Calculated properties

PBE0-D3(BJ)//ωB97X-D3(BJ) predicts that the gas-phase ligand-exchange reaction RhHF5 + BH3 → RhH2F4 + BH2F (remark: not checked against measurements; a species has a lower, rearranged form; a species is a high-lying quartet, not what would really form) has a heat of reaction ΔH at 298 K of -213.3 kJ/mol.

PW6B95-D3(BJ)//ωB97X-D3(BJ) predicts that the protonolysis reaction PtCl2(CO)2(g) + H2O2(g) → Pt(OOH)Cl(CO)2(g) + HCl(g) (remark: the same calculation in ωB97M-V missed its lab check on transition metals' reaction enthalpies) has a heat of reaction ΔH at 298 K of 61.3 kJ/mol.

CCSD(T)//ωB97X-D3(BJ) predicts that the gas-phase oxidative addition RhCp(CO) + GeH4 → RhH(GeH3)Cp(CO) (remark: the same calculation in ωB97M-V missed its lab check on transition metals' reaction enthalpies) has a heat of reaction ΔH at 298 K of -217.0 kJ/mol.

PBE0-D3(BJ)//ωB97X-D3(BJ) gives the gas-phase oxidative addition RhCp + SiHCl3 → RhH(SiCl3)Cp (remark: the same calculation in ωB97M-V missed its lab check on transition metals' reaction enthalpies; an atom bridges the metal and another atom in the product) a heat of reaction ΔH at 298 K of -219.1 kJ/mol.

PBE0-D3(BJ)//ωB97X-D3(BJ) gives the protonolysis reaction RhH2F4(g) + H2(g) → RhH3F3(g) + HF(g) (remark: the same calculation in ωB97M-V missed its lab check on transition metals' reaction enthalpies; a species has a lower, rearranged form; a species is a high-lying quartet, not what would really form) a heat of reaction ΔH at 298 K of -144.7 kJ/mol.

ωB97M-V//ωB97X-D3(BJ) predicts that the protonolysis reaction WH2F4(g) + H2(g) → WH3F3(g) + HF(g) (remark: this method missed its lab check on transition metals' reaction enthalpies) has a heat of reaction ΔH at 298 K of 70.1 kJ/mol, a ΔG_rxn (100 °C, 1 bar) of 56.3 kJ/mol, a ΔG_rxn (200 °C, 1 bar) of 52.8 kJ/mol, a ΔG_rxn (300 °C, 1 bar) of 49.4 kJ/mol and a ΔG_rxn (400 °C, 1 bar) of 46.2 kJ/mol.

PBE0-D3(BJ)//ωB97X-D3(BJ) gives the formation of SiCl(CH2)(CH3)2 and HF from SiCl(CH3)3 and a free F atom via gas-phase abstraction a heat of reaction ΔH at 298 K of -135.5 kJ/mol.

PW6B95-D3(BJ)//ωB97X-D3(BJ) gives the abstraction reaction SiH3N(CH3)2 + CF3 → SiH3N(CH2)(CH3) + CHF3 in the gas phase a heat of reaction ΔH at 298 K of -59.2 kJ/mol.